FeCo$_2$Ir$_2$ZnGa$_2$ (Imma) by hybrid DFT (HSE06) (remark: doubtful: it includes the strain energy of another functional's geometry) => energy difference ΔE with respect to the P4mm ordered configuration -26.79 meV atom⁻¹
LuScNb$_2$Si$_2$ (P2$_1$/m) by DFT (r2SCAN) (remark: doubtful: the cells may differ in a second way, such as a distortion that only some of them made, so their differences needn't come from the stated change) => energy difference ΔE with respect to the P4mm ordered configuration -4.463 meV atom⁻¹
CsKNa$_2$Te$_2$ (P2$_1$/m) by DFT-PBEsol => energy difference ΔE with respect to the P4mm ordered configuration -3.322 meV atom⁻¹
Na$_2$Bi$_2$O$_2$SSe (Cmm2), Cmm2 order by M06-SX (remark: doubtful: it includes the strain energy of another functional's geometry) => energy difference ΔE with respect to the P4mm ordered configuration 1.465 meV atom⁻¹